rVV10 gives Mn₂GeI₆ [P3̄1m] (remark: not the ground state; doubtful) an electron effective mass of 2.88 mₑ.

HSE06+D3 gives a two-dimensional structure of ordered HfS₀.₅Se₁.₅ [Pmn2₁] (3-layer) an electron effective mass of 0.36 mₑ.